Mg3WO6 (space group R3) by r2SCAN+U, harmonic → lowest optical phonon at Γ (negative if imaginary) by r2SCAN+U 194 cm⁻¹, highest phonon at Γ without the LO shift by r2SCAN+U 821 cm⁻¹, lowest phonon among the waves that double the cell (negative if imaginary) by r2SCAN+U 102 cm⁻¹, most imaginary phonon (negative, or 0 if there is none) by r2SCAN+U 0 cm⁻¹, top of the phonon spectrum by r2SCAN+U 834 cm⁻¹, mean phonon frequency by r2SCAN+U 398 cm⁻¹
GaAl4Sb5 (space group #160) by r2SCAN+rVV10 → density 4.50 g/cm³, energy above competing phases 1 meV/atom, cohesive energy 3.43 eV/atom
thallium indium diselenide (TlInSe2) (space group #166) by strained cells' stresses (r2SCAN+rVV10) → longitudinal modulus, as AMSET was given it 80 GPa
RbBa2MnO5 (space group #140), temperature: 300 by Boltzmann equation in PET-OMat, on a structure that the potential relaxed and DFT didn't → mean width of the phonons, as a share of their frequency, at 300 K by the Boltzmann equation in a learned potential 14.28 %
Th11Fe12C18 (space group I-43m) by r2SCAN → shear modulus 78 GPa, Young's modulus 201 GPa
RbAg3Au2 (space group P6/mmm) by r2SCAN → bulk modulus 65 GPa
Cs2AgNbTe4 (space group #5) by HSE06 → calculated least direct gap 1.85 eV, calculated band gap with spin-orbit coupling 1.57 eV
Ti7Ge2N10 (space group #164), (0001) facet by r2SCAN → work function 5.28 eV
lutetium tungstate (Lu2W3O12) (space group #146) by r2SCAN → calculated least direct gap 4.91 eV
Li2CaH4 (space group #62) by r2SCAN → volume 10.3 Å³ per atom
Rb3Na9Bi4 (space group Pm-3m) by r2SCAN+rVV10 → volume 30.3 Å³ per atom
LiAlSiS4 (space group I-4) by r2SCAN → reflectance at 58.4 nm by TDDFT 9.8 %, reflectance at 30.4 nm by TDDFT 0.21 %, depth of absorption at 58.4 nm by TDDFT 20.9 nm, depth of absorption at 30.4 nm by TDDFT 383.6 nm